Calculated properties

## Ga₂AuY₂ [C2/m]
r2SCAN meta-GGA results
Y 4d PDOS at EF (states/eV/Y atom): 0.57
Au 5d PDOS at EF (states/eV/Au atom): 0.076
Ga 4s PDOS at EF (states/eV/Ga atom): 0.012
Ga 4p PDOS at EF (states/eV/Ga atom): 0.28

## Al₂Fe₂CaB [P4/mmm]
r2SCAN meta-GGA results
remark: metallic, and in good metals electrons carry most of the heat
B/G: 1.23
longitudinal wave speed cL: 6.88 km s⁻¹
shear wave velocity: 4.30 km s⁻¹
average elastic wave velocity vm: 4.74 km s⁻¹
Debye temp.: 570 K
theoretical minimum κL: 1.4 W/m-K